Computed values

r2SCAN meta-GGA run on Sr2PdZnGa2 [No. 72] finished: enthalpy of formation = -0.5 eV atom⁻¹
r2SCAN+rVV10 run on Cs2NaTbBr6 [No. 225] finished: enthalpy of formation = -2.1 eV atom⁻¹
r2SCAN meta-GGA run on UCr2Al20 [Fd-3m] finished: enthalpy of formation = -0.1 eV atom⁻¹
r2SCAN meta-GGA run on Co4Ni4Rh [I4/mmm] finished: enthalpy of formation = 0.0 eV atom⁻¹
r2SCAN meta-GGA run on YGe [No. 63] finished: enthalpy of formation = -0.9 eV atom⁻¹
r2SCAN meta-GGA run on YPd2Si2 [No. 139] finished: enthalpy of formation = -1.0 eV atom⁻¹
r2SCAN meta-GGA run on Ca8Cu2Zn [No. 8] finished: enthalpy of formation = 0.0 eV atom⁻¹
r2SCAN meta-GGA run on Ca2Ni4GeSi3 [No. 115] finished: enthalpy of formation = -0.6 eV atom⁻¹
r2SCAN+rVV10 run on K4Ho3BiTe8 [No. 166] finished: enthalpy of formation = -1.4 eV atom⁻¹
r2SCAN meta-GGA run on TlAsF4 [No. 5] finished: enthalpy of formation = -2.2 eV atom⁻¹
r2SCAN meta-GGA run on Ni5Sb [No. 65] finished: enthalpy of formation = 0.0 eV atom⁻¹
r2SCAN meta-GGA run on RbClF6 [R-3] finished: enthalpy of formation = -1.3 eV atom⁻¹
r2SCAN meta-GGA run on BaCuO2Cl [No. 63] finished: enthalpy of formation = -1.9 eV atom⁻¹
r2SCAN+rVV10 run on Ba2SrCaSe4 [No. 10] finished: enthalpy of formation = -2.3 eV atom⁻¹
r2SCAN+rVV10 run on Cd3Bi2Br2 [No. 2] finished: enthalpy of formation = -0.3 eV atom⁻¹
r2SCAN meta-GGA run on BaNbRhAs2 [No. 119] finished: enthalpy of formation = -0.9 eV atom⁻¹
r2SCAN meta-GGA run on Rb3KBi2O5 [No. 8] finished: enthalpy of formation = -1.4 eV atom⁻¹
r2SCAN meta-GGA run on SrHg(SeO3)2 [No. 148] finished: enthalpy of formation = -1.3 eV atom⁻¹
r2SCAN meta-GGA run on La2Mg3 [No. 123] finished: enthalpy of formation = -0.1 eV atom⁻¹
r2SCAN meta-GGA run on BaPd6Si4 [No. 187] finished: enthalpy of formation = -0.7 eV atom⁻¹
r2SCAN meta-GGA run on KEuP4O12 [No. 4] finished: enthalpy of formation = -2.6 eV atom⁻¹
r2SCAN+rVV10 run on C14H10Br2HgN4S2 [No. 15] finished: enthalpy of formation = 0.1 eV atom⁻¹
r2SCAN+U run on SrNiF4 [No. 36] finished: enthalpy of formation = -3.3 eV atom⁻¹
r2SCAN meta-GGA run on CaFeCoC2 [I-4m2] finished: enthalpy of formation = 0.0 eV atom⁻¹